Computed values

* CH₃CH₂I(ads) → C₂H₅(ads) + I(ads) on MeCp-covered Ir(111) (1.9 MeCp/nm²), 1.61 nm² cell: r2SCAN+rVV10//rev-vdW-DF2 (remark: the same calculation in rev-vdW-DF2 missed its lab check on clean surfaces' barriers; the clean surface's cell may differ in width; further bonds break past the saddle) energy of the transition state less that on the clean surface, both relative to the gas 0.44 eV
* bare NiSi(010), in the setting Pnma, whose b is the shortest axis, recoil ejection of Ni from the surface, kick along the outward normal to the Ni atom, which has 3 Ni-Ni and 4 Ni-Si bonds to the surface and lies 0.03 Å below the highest atom, 1.13 nm² cell at 0 K: r2SCAN molecular dynamics (remark: not checked against measurements) threshold recoil energy 7.44 eV, ratio of the threshold recoil energy to the frozen-atom removal energy 1.25
* breaking of the Si-O bond of Si(OH)₂F-OH by HF and HCl together in aqueous medium, 3 further explicit waters, etchant at 1 mol/L, its parts already together, associative path: PBE0-D3(BJ)/SMD//B3LYP-D4 (remark: this method missed its lab check) Gibbs energy of the reactant complex relative to the separated reactants (25 °C) 10.6 kJ/mol, Gibbs energy of the first transition state relative to the separated reactants (Si-F forms and H transfer, 25 °C) 46.4 kJ/mol, Gibbs energy of the first intermediate relative to the separated reactants (adduct, 25 °C) 26.1 kJ/mol, Gibbs energy of the second intermediate relative to the separated reactants (adduct, 25 °C) 14.6 kJ/mol, Gibbs energy of the third transition state relative to the separated reactants (Si-O breaks, 25 °C) 19.8 kJ/mol, Gibbs energy of the product complex relative to the separated reactants (25 °C) -9.1 kJ/mol
* wurtzite InN [P63mc], Mo on In's site, charge +3, no free-carrier scattering, 1e20 defects/cm³: r2SCAN + T-matrix and Boltzmann transport (remark: this method missed its lab check on dopants that give free carriers; the defect's scattering is probably a little low; the change in the bonds probably reaches beyond the atoms calculated) mean phonon-defect scattering rate from the force-constant change alone (0.5 THz) 0.021 ns⁻¹, mean phonon-defect scattering rate from the force-constant change alone (1 THz) 0.37 ns⁻¹, mean phonon-defect scattering rate from the force-constant change alone (1.5 THz) 2.3 ns⁻¹, mean phonon-defect scattering rate from the force-constant change alone (2 THz) 9.2 ns⁻¹, mean phonon-defect scattering rate from the force-constant change alone (3 THz) 66 ns⁻¹, mean phonon-defect scattering rate from the force-constant change alone (4 THz) 85 ns⁻¹
* 5-coordinate surface site on α-AlF₃(011̄2), ligand transfer F* + SiBr4 → Br* + SiFBr3, which hands Br to a top Al atom (originally bonded to 5 F), 1.92 nm² cell: HSE06-D3(BJ)//r2SCAN+rVV10 (remark: not checked against measurements; the ligand ends on another atom) reaction energy (from the separated reactants to the separated products) -0.17 eV, desorption energy of the gaseous product 0.26 eV
* amorphous ternary oxide containing gallium and zinc in a mole ratio of 2 to 1, Zn atom (bonded to 4 O; 3.47 Å from the defect) at an O vacancy holding one H (charge +1; as H on metal; the missing O was bonded to 2 Ga and 1 Zn; nearest metals Ga at 1.9 Å, Zn at 2.0 Å, Ga at 2.5 Å, Ga at 2.5 Å and Zn at 3.5 Å): r²SCAN (remark: such values missed their lab check; a learned potential made the glass; includes a lasting rearrangement of the glass) quadrupole coupling C_Q of ⁶⁷Zn -22.6 MHz, field-gradient asymmetry η 0.37
* ScAl₇N₈ [No. 8], K_Al, an ordered alloy, on the 2a site with 4 N neighbours at a mean 1.91 Å: DD-RSH-CAM (remark: a further charge may be stable) highest stable charge 2 e
* Sb2Te3, recoiling Te atom, tetradymite structure, bonded to 6 Sb, 140-atom cell at 0 K, at r2SCAN+rVV10's lattice, kicked along [0.07 -1 0.93 0.13], 47° from pointing at a bonded neighbour, on a line that passes 1.9 Å from the Te atom 4.0 Å ahead, one trajectory after a recoil of 13.1 eV: r2SCAN molecular dynamics potential energy over the perfect crystal's (at 7.73 fs) 0.25 eV, potential energy over the perfect crystal's (at 10.28 fs) 0.44 eV, potential energy over the perfect crystal's (at 15.45 fs) 0.99 eV, potential energy over the perfect crystal's (at 23.46 fs) 2.20 eV, potential energy over the perfect crystal's (at 35.01 fs) 4.11 eV, potential energy over the perfect crystal's (at 51.55 fs) 5.49 eV
* a shorted capacitor of wurtzite Al0.67Sc0.33N (0001) between Mo(110) electrodes, 8 cation planes thick, ordered alloy with zigzag chains of the rarer cation, bcc Mo strained to fit the film, single domain, with 1/3 O added for each outermost cation at its top interface, polarized toward the top interface, at the interface that the polarization points toward: r2SCAN+rVV10 (remark: not checked against measurements; an interface reacted) greatest height of the film's O beyond its outermost cations 1.58 Å
* diamond cubic elemental silicon, (V_Si–Se_Si) defect complex, in its lowest form at each charge: DD-r2SCAN relaxation volume (charge -1, Fermi level at the valence band top) -13.8 Å³, relaxation volume (charge -1, Fermi level at the conduction band bottom) -11.1 Å³, slope of the formation energy with tensile biaxial strain in the (001) plane (charge -1, Fermi level at the valence band top, minimum over orientations) 79 meV/%, slope of the formation energy with tensile biaxial strain in the (001) plane (charge -1, Fermi level at the valence band top, maximum over orientations) 165 meV/%, slope of the formation energy with tensile strain under uniaxial stress along [110] (charge -1, Fermi level at the valence band top, minimum over orientations) 14 meV/%, slope of the formation energy with tensile strain under uniaxial stress along [110] (charge -1, Fermi level at the valence band top, maximum over orientations) 141 meV/%
* OH-terminated m-ZrO₂(1̄11) (4.5 bridging OH nm⁻²), surface O atom (bonded to H and Zr, and to Hf of the adsorbate; 0.2 Å above the adsorbate-free surface's top heavy atom) beside intact adsorbed Hf(MeCp)2Me(OMe), coverage 0.75 per nm²: r2SCAN+rVV10 bond length O-H 0.96 Å, bond length O-Zr 2.15 Å, bond length O-Hf (to the adsorbate) 2.26 Å
* bare m-HfO₂(001) surface, C atom (bonded to 3 H and C; one of 2 alike) of intact adsorbed iPrOH, coverage 0.95 per nm²: HSE06 ΔSCF on r2SCAN+rVV10 geometries (remark: its lab check passed, but had no case like this; the surface is metastable, as it has a lower form; at best metastable, as a reacted form is lower; a bond of the surface opens) core-level C 1s binding energy (from the vacuum level of the adsorbate-free surface, calibrated to one measured line) 290.68 eV